α-aluminum(III) oxide (space group R-3c), Ca replacing Al complexed with a vacant O site, charge +2, spin 1/2, about C1 symmetry, nucleus: O with 3 Al at 1.89 to 2.02 Å and 1 Ca at 2.78 Å, with the most spin | r2SCAN on HSE06 geometries (remark: in a test radical the isotropic part was over 25% off the all-electron value) | Fermi contact hyperfine coupling a_iso of ¹⁷O: -88.9 MHz | ¹⁷O anisotropic HFCC A_aniso (A∥ = A_iso + 2A_aniso): -106 MHz
monoclinic ZrO2 (space group P21/c), Ga on Zr's site next to Si on Zr's site, charge 0, spin 1/2, about C1 symmetry, nucleus: O with 4 Zr at 2.15 to 2.36 Å, 2.51 Å from the atom with the most spin | r2SCAN on HSE06 geometries (remark: a lower, rearranged state exists; in a test radical the isotropic part was over 25% off the all-electron value) | Fermi contact hyperfine coupling a_iso of ¹⁷O: -15.1 MHz | ¹⁷O anisotropic HFCC A_aniso (A∥ = A_iso + 2A_aniso): -7.49 MHz
monoclinic hafnium(IV) oxide, Ca replacing Hf complexed with N replacing O, charge 0, spin 1/2, on the O site with 3 Hf at a mean 2.08 Å, about C1 symmetry, nucleus: O with 1 N at 1.37 Å, 2 Hf at 2.15 to 2.16 Å and 1 Ca at 2.37 Å, 1.37 Å from the atom with the most spin | PBEsol on HSE06 geometries | Fermi contact hyperfine coupling a_iso of ¹⁷O: -7.32 MHz | ¹⁷O anisotropic HFCC A_aniso (A∥ = A_iso + 2A_aniso): -32.4 MHz | ¹⁷O nuclear quadrupole coupling e²Qq/h: -9.18 MHz | Voronoi spin population of the atom: 0.191 electrons
ordered Hf0.5Zr0.5O2 (space group Pc), Au replacing Hf, polar orthorhombic phase, Hf and Zr in alternate (001) planes, charge 0, spin 1/2, about C1 symmetry, nucleus: O with 1 Au at 2.04 Å, 2 Zr at 2.20 to 2.31 Å and 1 Hf at 2.29 Å, 2.85 Å from the atom with the most spin | r2SCAN on HSE06 geometries (remark: in a test radical the isotropic part was over 25% off the all-electron value) | Fermi contact hyperfine coupling a_iso of ¹⁷O: -8.36 MHz | ¹⁷O anisotropic HFCC A_aniso (A∥ = A_iso + 2A_aniso): -4.56 MHz
bixbyite yttrium sesquioxide, H at an interstitial site complexed with H at an interstitial site, charge -1, spin 1/2, about C3 symmetry, nucleus: O with 4 Y at 2.26 to 2.35 Å and 1 H at 2.40 Å, 2.4 Å from the atom with the most spin, mean of 3 alike | hybrid DFT (HSE06) (remark: this charge is never the stable one) | Fermi contact hyperfine coupling a_iso of ¹⁷O: -21.1 MHz | ¹⁷O anisotropic HFCC A_aniso (A∥ = A_iso + 2A_aniso): -13.1 MHz | ¹⁷O nuclear quadrupole coupling e²Qq/h: -1.15 MHz | electric field gradient asymmetry parameter: 0.39 | Voronoi spin population of the atom: 0.075 electrons | spin-up minus spin-down s occupation in the atom's PAW sphere: 0.003 electrons